Relaxed structures from a DFT study of a P vacancy near the interface of Al2O3 on In-terminated InP(001)

They can include metastable forms and reference structures, such as a clean host or a free molecule. Learned potentials proposed many of the starting structures, and made any amorphous part.

A periodic cell (Al58H2In56O98P47, charge -3), relaxed in HSE06:
261
Lattice="11.8136 0 0 0 11.8136 0 0.3338 0.4991 31.6408" pbc="T T T"
In 6.452 5.779 0.029
In 0.459 0.187 0.105
O 7.875 10.851 0.139
In 9.322 3.505 0.286
In 10.906 6.441 0.334
In 2.784 3.258 0.366
In 6.113 0.166 0.473
In 8.904 9.296 1.037
In 2.933 9.128 1.053
P 4.54 4.782 1.604
P 7.51 1.902 1.672
P 1.322 7.438 1.812
P 1.392 1.8 1.943
P 7.514 7.356 1.881
P 4.598 10.671 2.049
P 10.662 10.817 1.957
In 9.586 5.849 3.013
In 8.951 0.405 3.208
In 6.01 3.32 3.155
In 11.497 3.434 3.188
In 3.022 6.132 3.198
In 6.044 8.942 3.321
In 0.136 9.129 3.348
In 2.981 0.405 3.362
P 7.593 4.749 4.626
P 4.582 1.827 4.745
P 1.554 4.626 4.696
P 7.521 10.576 4.682
P 10.384 1.752 4.839
P 4.474 7.578 4.785
P 10.45 7.63 4.767
P 1.628 10.604 4.829
In 6.025 0.246 6.134
In 6.069 6.113 6.129
In 0.073 0.254 6.206
In 3.044 3.235 6.191
In 8.88 3.237 6.196
In 0.153 6.16 6.166
In 8.966 9.11 6.178
In 3.077 9.107 6.252
P 1.571 1.74 7.697
P 7.455 1.716 7.711
P 4.551 4.693 7.685
P 10.432 4.697 7.676
P 1.582 7.634 7.729
P 7.47 7.641 7.68
P 4.554 10.613 7.704
P 10.422 10.578 7.714
In 3.039 0.258 9.141
In 8.951 0.251 9.148
In 5.983 3.2 9.146
In 11.889 3.214 9.131
In 3.071 6.149 9.141
In 8.963 6.172 9.12
In 6.006 9.109 9.145
In 11.889 9.099 9.155
P 1.55 4.704 10.636
P 7.477 4.698 10.628
P 1.54 10.599 10.642
P 4.502 1.738 10.653
P 10.43 1.726 10.652
P 4.535 7.619 10.654
P 10.425 7.622 10.666
P 7.475 10.582 10.654
In 2.994 9.074 12.048
In 11.882 0.242 12.135
In 6.008 0.274 12.085
In 3.008 3.22 12.078
In 8.956 3.23 12.076
In 11.894 6.149 12.135
In 6.019 6.155 12.123
In 8.934 9.089 12.104
P 4.483 10.558 13.477
P 1.521 1.791 13.595
P 7.48 1.781 13.568
P 4.502 4.668 13.582
P 10.418 4.662 13.634
P 7.515 7.599 13.648
P 1.54 7.653 13.631
P 10.37 10.566 13.617
In 3.046 0.253 14.901
In 8.921 0.298 15.047
In 3.016 6.122 15.035
In 5.997 9.173 14.952
In 5.955 3.186 15.056
In 11.781 9.043 15.105
In 11.851 3.203 15.157
In 8.971 6.09 15.16
P 4.639 1.49 16.45
P 4.613 7.593 16.437
P 1.42 10.752 16.375
P 7.283 10.771 16.458
P 10.401 1.662 16.64
P 7.435 4.588 16.63
P 1.571 4.707 16.59
P 10.504 7.463 16.734
In 2.961 9.113 17.439
In 8.806 9.112 17.523
In 3.027 2.931 17.654
In 6.309 6.427 17.963
In 8.82 2.979 18.149
In 0.299 0.444 18.164
In 6.029 0.345 18.441
O 1.488 7.948 18.362
In 0.486 6.157 18.467
O 7.288 8.102 18.585
O 1.486 2.027 18.779
O 7.75 1.397 19.129
O 4.391 3.31 19.162
H 9.576 4.037 19.285
O 2.682 10.125 19.305
O 8.608 10.222 19.338
O 4.299 0.664 19.745
O 3.308 5.964 19.683
Al 1.306 8.996 19.747
O 5.62 10.24 19.805
O 0.646 4.573 19.91
Al 7.122 9.281 19.908
Al 4.535 4.808 20.016
O 6.007 5.815 19.956
O 11.416 9.333 19.998
O 11.494 11.781 20.075
Al 1.077 2.899 20.245
Al 10.076 10.635 20.321
Al 3.962 10.832 20.326
O 11.677 6.913 20.606
Al 4.342 2.216 20.745
Al 7.916 1.404 20.943
O 11.359 2.449 20.999
O 6.208 2.17 21.098
O 2.225 8.309 21.1
O 2.546 2.908 21.236
Al 3.019 6.779 21.161
O 9.477 0.421 21.314
Al 0.369 5.468 21.399
O 7.105 8.202 21.36
Al 6.136 6.691 21.54
Al 10.927 8.305 21.487
O 4.693 3.988 21.593
O 9.518 9.487 21.562
O 8.486 3.036 21.682
Al 11.318 0.781 21.799
O 3.135 10.628 21.981
Al 10.205 3.231 22.137
Al 6.64 3.643 22.122
O 2.033 5.619 22.131
O 4.478 6.878 22.131
O 7.252 11.934 22.104
O 4.238 1.131 22.321
O 10.848 4.866 22.402
O 1.188 0.883 22.534
O 6.855 5.406 22.538
Al 2.99 4.053 22.608
O 9.818 7.35 22.622
Al 2.107 9.236 22.631
Al 8.422 8.524 22.654
O 0.292 9.015 22.666
Al 5.908 1.029 22.809
Al 8.898 11.491 22.994
Al 2.804 12.121 22.983
O 10.794 11.406 23.157
O 10.912 2.262 23.436
O 6.449 2.627 23.549
Al 10.161 5.996 23.674
O 1.531 3.702 23.765
O 2.82 8.077 23.781
O 8.47 9.942 23.809
O 4.069 4.724 23.882
Al 0.971 2.007 23.958
Al 3.727 6.531 24.011
O 7.545 7.661 23.985
Al 11.704 10.177 23.967
O 8.776 1.078 24.13
O 1.716 10.293 24.223
Al 7.141 5.979 24.25
O 8.838 5.153 24.443
O 2.729 1.221 24.516
O 6.116 12.196 24.55
O 11.63 6.316 24.619
Al 7.273 1.696 24.78
Al 1.102 5.071 24.9
O 5.237 6.826 24.859
Al 10.204 1.641 25.136
Al 2.31 8.93 25.257
Al 8.088 8.924 25.255
O 11.992 1.386 25.395
Al 4.939 4.55 25.422
O 6.683 4.738 25.416
O 2.524 5.949 25.382
O 10.907 9.525 25.379
O 6.271 9.532 25.532
O 9.364 7.55 25.751
Al 8.431 4.119 25.94
Al 11.272 7.729 25.914
O 10.154 3.326 25.999
Al 6.027 11.211 26.045
Al 3.637 1.376 26.055
O 4.542 2.947 26.122
Al 5.309 8.154 26.06
O 7.781 2.472 26.196
O 1.151 8.288 26.383
O 3.632 8.714 26.363
O 9.656 0.454 26.483
O 0.986 4.244 26.464
O 4.506 11.781 26.666
O 8.485 9.736 26.816
Al 10.185 10.507 26.847
Al 0.697 0.939 26.985
O 4.396 5.311 27.018
Al 2.527 5.058 27.216
O 11.012 6.507 27.244
O 6.45 7.461 27.245
O 12.015 11.132 27.185
O 2.337 1.401 27.276
Al 11.365 3.575 27.291
Al 9.246 6.643 27.269
O 6.882 12.067 27.383
O 8.548 5.06 27.456
Al 8.357 1.292 27.617
Al 2.502 8.055 27.778
Al 4.745 3.606 27.911
O 11.488 1.952 28.017
O 1.801 6.409 28.145
Al 7.52 8.916 28.194
Al 5.472 6.331 28.305
O 10.717 9.421 28.316
O 3.017 3.745 28.377
O 4.058 7.521 28.546
O 5.908 9.726 28.523
O 4.837 2.006 28.585
O 6.055 4.628 28.646
O 8.707 7.543 28.613
Al 5.361 12.074 28.554
O 8.4 2.701 28.698
Al 11.963 6.126 28.679
Al 0.34 10.317 28.727
Al 3.044 1.823 28.924
O 11.669 4.384 28.864
O 1.92 9.486 28.864
Al 7.786 4.272 28.975
O 9.196 12.179 29.057
O 3.653 11.858 29.27
Al 10.714 1.159 29.445
Al 9.869 8.493 29.612
Al 5.07 8.578 29.551
O 8.331 9.628 29.636
O 6.041 7.144 29.93
O 11.218 7.106 29.852
O 11.804 11.621 29.865
Al 2.929 10.493 30.006
Al 8.031 11.275 30.038
O 6.421 12.04 30.041
O 1.768 2.037 30.116
Al 0.629 3.409 30.214
O 8.021 4.914 30.616
O 11.052 2.331 30.737
O 4.087 9.365 30.717
H 4.304 2.819 31.098
O 1.379 4.596 31.22
O 10.309 8.801 31.285
O 2.113 10.911 31.486

A periodic cell (Al58H2In56O98P47, charge -1), relaxed in HSE06:
261
Lattice="11.8136 0 0 0 11.8136 0 0.3338 0.4991 31.6408" pbc="T T T"
In 0.408 0.148 0.043
In 6.397 5.579 0.092
In 9.181 3.387 0.242
O 7.503 10.535 0.165
In 6.039 0.151 0.42
In 2.716 3.237 0.397
In 11.186 5.632 0.661
In 8.904 9.136 0.793
In 2.93 9.119 1.042
P 7.506 1.808 1.662
P 4.516 4.678 1.664
P 1.382 7.336 1.752
P 7.548 7.265 1.791
P 10.632 10.635 1.784
P 1.442 1.662 1.922
P 4.597 10.649 2.046
O 10.649 4.661 2.725
In 8.962 0.252 3.132
In 5.96 3.157 3.172
In 3.085 6.164 3.227
In 6.077 8.922 3.262
In 0.135 8.998 3.256
In 2.991 0.281 3.401
In 9.146 5.929 3.373
In 0.04 3.175 3.464
P 7.463 4.567 4.748
P 7.549 10.508 4.667
P 10.367 1.617 4.811
P 4.558 1.725 4.786
P 1.681 4.634 4.784
P 4.553 7.563 4.788
P 10.464 7.593 4.797
P 1.569 10.496 4.794
In 6.043 0.161 6.146
In 0.081 0.164 6.229
In 8.917 3.117 6.245
In 0.156 6.097 6.204
In 6.043 6.083 6.217
In 3.075 9.055 6.233
In 8.974 9.074 6.213
In 3.094 3.167 6.274
P 7.459 1.633 7.726
P 1.57 1.671 7.699
P 4.564 4.643 7.743
P 10.439 4.625 7.677
P 1.593 7.586 7.725
P 7.494 7.594 7.7
P 4.551 10.548 7.693
P 10.428 10.526 7.737
In 8.98 6.115 9.142
In 3.053 0.202 9.15
In 8.957 0.191 9.185
In 6.012 3.143 9.181
In 11.902 3.15 9.152
In 3.065 6.109 9.173
In 11.908 9.049 9.172
In 6.004 9.059 9.157
P 1.547 4.657 10.641
P 7.492 4.653 10.639
P 1.549 10.557 10.644
P 4.508 1.688 10.654
P 10.434 1.679 10.661
P 4.538 7.578 10.661
P 10.437 7.576 10.666
P 7.47 10.53 10.662
In 6.014 0.235 12.098
In 11.893 0.201 12.144
In 3.018 3.18 12.081
In 8.968 3.188 12.092
In 6.028 6.116 12.13
In 11.903 6.112 12.146
In 3.002 9.039 12.06
In 8.941 9.044 12.108
P 4.486 10.527 13.48
P 7.482 1.748 13.569
P 1.527 1.759 13.591
P 4.507 4.636 13.576
P 10.423 4.632 13.633
P 1.543 7.624 13.63
P 7.518 7.567 13.647
P 10.372 10.531 13.611
In 3.051 12.039 14.9
In 8.929 0.267 15.044
In 3.027 6.099 15.028
In 6.005 9.149 14.954
In 5.961 3.162 15.053
In 11.787 9.021 15.104
In 11.86 3.177 15.15
In 8.974 6.062 15.155
P 4.634 1.478 16.447
P 4.611 7.578 16.433
P 1.419 10.737 16.37
P 7.283 10.757 16.455
P 10.405 1.643 16.629
P 7.433 4.576 16.624
P 1.569 4.694 16.575
P 10.496 7.449 16.729
In 2.962 9.103 17.436
In 8.806 9.105 17.523
In 3.025 2.928 17.641
In 6.318 6.426 17.946
In 0.313 0.448 18.15
In 8.831 2.977 18.125
In 6.021 0.355 18.426
In 0.463 6.163 18.42
O 1.482 7.946 18.361
O 7.283 8.102 18.589
O 1.483 2.039 18.784
O 7.736 1.416 19.118
O 4.378 3.326 19.157
H 9.598 4.023 19.267
O 2.663 10.143 19.291
O 8.594 10.233 19.335
O 4.29 0.688 19.747
O 3.319 5.996 19.667
Al 1.285 9.008 19.729
O 5.601 10.256 19.796
O 0.647 4.612 19.899
Al 7.103 9.3 19.889
Al 4.533 4.83 19.995
O 6.008 5.831 19.952
O 11.395 9.356 19.978
O 11.488 11.8 20.065
Al 1.07 2.935 20.231
Al 10.062 10.657 20.3
Al 3.942 10.856 20.306
O 11.676 6.957 20.619
Al 4.323 2.244 20.73
Al 7.913 1.44 20.922
O 11.356 2.484 21.001
O 6.196 2.195 21.096
Al 3.021 6.821 21.129
O 2.224 8.348 21.09
O 2.533 2.955 21.237
O 9.471 0.459 21.298
Al 0.382 5.511 21.383
O 7.096 8.235 21.362
Al 6.126 6.721 21.517
Al 10.92 8.343 21.48
O 4.697 4.029 21.584
O 9.518 9.53 21.571
O 8.478 3.078 21.665
Al 11.314 0.802 21.752
O 3.123 10.682 21.974
Al 10.198 3.276 22.122
Al 6.63 3.687 22.091
O 2.045 5.674 22.128
O 4.472 6.938 22.127
O 7.254 11.985 22.107
O 4.22 1.193 22.325
O 10.863 4.91 22.394
O 1.162 0.93 22.531
O 6.869 5.451 22.523
Al 2.986 4.095 22.6
O 9.804 7.394 22.643
Al 8.408 8.566 22.635
O 0.29 9.069 22.647
Al 2.103 9.287 22.605
Al 5.9 1.099 22.768
Al 2.784 0.369 22.975
Al 8.891 11.548 22.977
O 10.78 11.469 23.156
O 10.886 2.348 23.458
O 6.452 2.692 23.536
Al 10.196 6.029 23.659
O 1.516 3.763 23.775
O 2.797 8.132 23.782
O 8.446 9.991 23.798
Al 0.933 2.071 23.94
O 4.052 4.797 23.858
Al 3.688 6.584 23.939
Al 11.708 10.236 23.929
O 7.521 7.707 24.012
O 8.77 1.117 24.146
Al 7.235 5.985 24.206
O 1.71 10.359 24.208
O 8.876 5.179 24.445
O 6.096 0.444 24.518
O 2.694 1.311 24.503
O 11.629 6.369 24.652
Al 7.264 1.752 24.756
Al 1.086 5.103 24.92
O 5.155 6.834 24.891
Al 10.195 1.711 25.13
Al 2.299 9.007 25.244
Al 8.121 8.974 25.22
O 10.91 9.567 25.34
O 11.974 1.485 25.408
Al 4.918 4.77 25.419
O 6.694 4.836 25.429
O 2.517 5.97 25.413
O 6.261 9.599 25.65
O 9.371 7.579 25.775
Al 8.411 4.132 25.944
Al 11.305 7.796 25.933
Al 3.58 1.541 26.032
O 10.122 3.372 26.03
Al 5.273 8.181 26.023
Al 5.935 11.319 25.997
O 4.474 3.136 26.12
O 7.729 2.493 26.215
O 3.641 8.817 26.343
O 1.175 8.359 26.397
O 9.648 0.488 26.495
O 0.931 4.34 26.519
O 4.45 11.941 26.648
O 8.532 9.768 26.807
Al 10.247 10.572 26.782
Al 0.677 1.062 26.999
O 4.38 5.487 27.084
O 12.053 11.228 27.121
Al 2.491 5.177 27.213
Al 9.307 6.613 27.244
O 2.307 1.561 27.291
Al 11.313 3.651 27.343
O 11.058 6.592 27.312
O 6.445 7.54 27.252
O 6.799 12.068 27.384
O 8.583 5.06 27.48
Al 8.32 1.227 27.629
Al 2.583 8.181 27.8
Al 4.705 3.759 27.875
Al 7.593 8.762 27.949
O 11.422 2.011 28.061
O 1.868 6.541 28.219
O 10.829 9.428 28.163
O 2.987 3.887 28.394
Al 5.464 6.39 28.351
O 4.217 7.801 28.549
Al 5.345 0.539 28.561
O 4.81 2.199 28.605
O 6.094 4.676 28.571
O 8.774 7.611 28.567
Al 0.411 10.391 28.638
O 8.472 2.641 28.707
Al 12.017 6.249 28.769
O 1.998 9.605 28.836
Al 2.999 2.001 28.936
Al 7.781 4.206 28.945
O 11.638 4.492 28.929
O 9.06 11.993 29.059
O 6.697 9.611 29.176
O 3.664 12.004 29.262
Al 10.556 1.109 29.418
Al 10.105 8.419 29.42
Al 5.296 8.605 29.739
O 11.758 11.628 29.801
O 11.336 7.318 29.941
O 5.986 7.014 30.029
Al 3.014 10.591 29.991
Al 7.877 10.936 30.029
O 6.401 12.097 29.99
O 1.709 2.135 30.132
Al 0.478 3.41 30.257
O 9.192 9.541 30.348
O 7.953 4.812 30.592
O 10.956 2.254 30.736
O 4.226 9.519 30.708
H 4.179 3.007 30.918
O 1.176 4.581 31.378
O 2.13 10.924 31.449

A periodic cell (Al58H2In56O98P47, charge -1), relaxed in HSE06:
261
Lattice="11.8136 0 0 0 11.8136 0 0.3338 0.4991 31.6408" pbc="T T T"
In 6.455 5.758 0.029
In 0.482 0.186 0.095
In 9.278 3.542 0.107
In 11.198 5.978 0.068
O 7.848 10.732 0.166
In 2.711 3.316 0.358
In 6.151 0.111 0.487
In 2.855 9.05 0.991
In 8.919 9.127 0.964
P 7.602 1.942 1.623
P 4.52 4.771 1.59
P 1.237 7.317 1.786
P 1.316 1.852 1.926
P 7.523 7.251 1.94
P 10.637 10.727 1.856
P 4.545 10.61 2.03
In 5.974 3.274 3.118
In 8.995 0.351 3.156
In 3.006 6.086 3.204
In 2.912 0.379 3.332
In 6.041 8.916 3.334
In 0.052 9.061 3.31
In 11.526 3.498 3.356
In 9.283 5.733 3.365
P 7.515 10.579 4.641
P 4.55 1.777 4.693
P 10.353 1.734 4.82
P 1.565 4.645 4.757
P 7.428 4.614 4.77
P 4.426 7.576 4.761
P 10.405 7.589 4.79
P 1.563 10.55 4.767
In 5.996 0.215 6.125
In 11.867 0.223 6.196
In 3.046 3.181 6.207
In 5.968 6.123 6.196
In 0.125 6.158 6.231
In 3.029 9.104 6.245
In 8.927 9.111 6.188
In 8.853 3.149 6.278
P 1.55 1.702 7.677
P 7.405 1.655 7.735
P 4.5 4.66 7.707
P 10.402 4.663 7.678
P 1.563 7.634 7.739
P 7.437 7.632 7.669
P 4.524 10.59 7.68
P 10.398 10.565 7.7
In 3.021 0.234 9.149
In 11.874 3.182 9.14
In 8.932 6.153 9.129
In 8.927 0.214 9.177
In 5.96 3.18 9.175
In 3.031 6.131 9.172
In 5.973 9.095 9.155
In 11.862 9.094 9.172
P 10.412 1.702 10.645
P 1.519 4.678 10.636
P 7.457 4.681 10.624
P 4.512 7.6 10.649
P 1.521 10.585 10.639
P 4.476 1.715 10.651
P 10.398 7.605 10.653
P 7.447 10.553 10.657
In 11.867 0.227 12.148
In 5.989 0.259 12.098
In 2.989 3.203 12.09
In 8.943 3.213 12.081
In 6.001 6.141 12.133
In 11.868 6.135 12.14
In 2.977 9.059 12.057
In 8.915 9.067 12.116
P 4.468 10.543 13.475
P 1.505 1.776 13.595
P 7.466 1.766 13.561
P 10.402 4.646 13.629
P 4.488 4.652 13.576
P 1.521 7.636 13.62
P 7.499 7.581 13.647
P 10.355 10.55 13.61
In 3.035 0.242 14.907
In 8.913 0.287 15.05
In 3.006 6.112 15.034
In 5.988 9.165 14.958
In 5.945 3.174 15.06
In 11.772 9.033 15.108
In 11.842 3.194 15.164
In 8.959 6.074 15.165
P 4.635 1.476 16.447
P 4.604 7.584 16.43
P 1.411 10.741 16.372
P 7.279 10.762 16.457
P 10.393 1.651 16.637
P 7.425 4.577 16.628
P 1.566 4.696 16.585
P 10.495 7.453 16.728
In 2.958 9.107 17.439
In 8.805 9.106 17.526
In 3.031 2.927 17.654
In 6.308 6.426 17.957
In 0.301 0.442 18.163
In 8.815 2.97 18.151
In 6.028 0.339 18.449
O 1.48 7.945 18.357
In 0.48 6.155 18.457
O 7.281 8.101 18.583
O 1.484 2.028 18.773
O 7.745 1.394 19.138
O 4.402 3.306 19.157
H 9.577 4.03 19.281
O 2.679 10.122 19.299
O 8.611 10.218 19.34
O 3.321 5.966 19.675
Al 1.301 8.991 19.743
O 4.3 0.666 19.751
O 5.622 10.246 19.799
O 0.651 4.581 19.903
Al 7.121 9.283 19.905
Al 4.546 4.807 20.005
O 6.017 5.815 19.951
O 11.414 9.34 20
O 11.495 11.786 20.076
Al 1.083 2.906 20.237
Al 10.075 10.643 20.32
Al 3.96 10.832 20.319
O 11.688 6.928 20.612
Al 4.343 2.216 20.745
Al 7.918 1.408 20.953
O 11.371 2.454 21.004
O 6.209 2.169 21.116
O 2.23 8.31 21.095
O 2.554 2.914 21.225
Al 3.028 6.781 21.15
O 9.482 0.433 21.323
Al 0.381 5.477 21.391
O 7.112 8.214 21.365
Al 6.148 6.697 21.528
Al 10.932 8.321 21.491
O 4.703 3.996 21.587
O 9.527 9.516 21.583
O 8.49 3.042 21.691
Al 11.331 0.784 21.791
O 3.143 10.632 21.977
Al 10.213 3.235 22.134
Al 6.648 3.654 22.124
O 2.046 5.624 22.129
O 4.487 6.882 22.128
O 7.259 11.948 22.132
O 4.234 1.146 22.338
O 10.861 4.87 22.394
O 1.198 0.888 22.544
O 6.865 5.421 22.538
Al 3.009 4.057 22.592
O 9.816 7.367 22.615
Al 2.119 9.24 22.619
Al 8.426 8.548 22.663
O 0.301 9.032 22.675
Al 5.907 1.048 22.816
Al 8.908 11.506 23
Al 2.809 12.114 22.997
O 10.804 11.436 23.176
O 10.922 2.278 23.446
O 6.452 2.648 23.563
Al 10.178 6.009 23.645
O 1.554 3.703 23.758
O 2.843 8.089 23.774
O 8.491 9.965 23.831
O 4.093 4.729 23.87
Al 0.977 2.017 23.956
Al 3.764 6.544 23.98
O 7.551 7.695 24.003
Al 11.727 10.206 23.967
O 8.778 1.088 24.154
Al 7.153 6.008 24.241
O 1.744 10.316 24.216
O 8.858 5.187 24.442
O 2.735 1.209 24.541
O 6.101 0.412 24.582
O 11.658 6.346 24.575
Al 7.274 1.714 24.791
Al 1.12 5.09 24.857
O 5.263 6.844 24.851
Al 10.219 1.643 25.122
Al 2.348 8.953 25.24
Al 8.117 8.956 25.273
O 12.006 1.416 25.415
Al 4.97 4.536 25.392
O 6.707 4.748 25.401
O 2.552 5.946 25.362
O 10.946 9.565 25.401
O 6.308 9.567 25.579
O 9.391 7.593 25.729
Al 8.442 4.127 25.904
Al 11.306 7.761 25.854
O 10.152 3.329 25.976
Al 3.638 1.382 26.069
O 4.549 2.953 26.131
Al 5.356 8.164 26.052
Al 6.034 11.242 26.073
O 7.773 2.489 26.222
O 0.991 4.277 26.438
O 1.187 8.312 26.367
O 3.675 8.744 26.352
O 9.678 0.471 26.51
O 4.524 11.814 26.74
O 8.539 9.733 26.869
Al 10.222 10.521 26.885
Al 0.704 0.975 27.005
O 4.441 5.323 26.996
Al 2.573 5.081 27.134
Al 11.366 3.595 27.244
O 11.038 6.52 27.161
Al 9.273 6.65 27.214
O 6.504 7.464 27.247
O 12.021 11.173 27.232
O 2.346 1.428 27.312
O 8.579 5.065 27.424
O 6.892 12.093 27.419
Al 8.378 1.298 27.613
Al 2.553 8.097 27.75
Al 4.76 3.643 27.893
O 11.499 2.001 28.043
O 1.889 6.43 28.079
Al 7.613 8.886 28.241
Al 5.505 6.339 28.278
O 3.025 3.789 28.359
O 10.764 9.45 28.414
Al 12.048 6.15 28.52
O 4.109 7.554 28.534
O 4.854 2.076 28.634
O 6.096 4.637 28.625
O 8.794 7.496 28.621
O 6.038 9.702 28.622
Al 5.375 12.167 28.572
O 8.517 2.711 28.712
O 11.669 4.443 28.811
Al 0.369 10.38 28.774
Al 3.043 1.908 28.945
Al 7.822 4.27 28.909
O 1.963 9.544 28.851
O 9.177 12.164 29.086
O 3.674 11.941 29.334
Al 10.643 1.243 29.443
Al 5.123 8.569 29.569
O 11.453 7.156 29.745
Al 9.965 8.395 29.652
O 8.446 9.561 29.727
O 6.061 7.112 29.949
O 11.777 11.72 29.901
Al 2.982 10.522 29.984
Al 8.028 11.212 30.041
O 1.738 2.144 30.146
O 6.445 12.053 30.062
Al 0.575 3.481 30.162
O 8.033 4.893 30.58
O 10.941 2.494 30.718
O 4.107 9.366 30.713
H 4.195 2.983 30.977
O 1.232 4.728 31.228
O 10.225 8.295 31.418
O 2.099 10.89 31.452
